First-principles data

1. NbCdCl<sub>4</sub> (C2/m, no. 12): r²SCAN+D3(BJ) mean bond length between the Cl site and its 3 nearest neighbours 2.782 Å